Formula  Symmetry  Case  Theory  ΔEf [eV]
SbBN2  P-3m1  neutral N-site vacancy (next to 3 B), 32-atom cell, from the pure elements  rev-vdW-DF2  6.1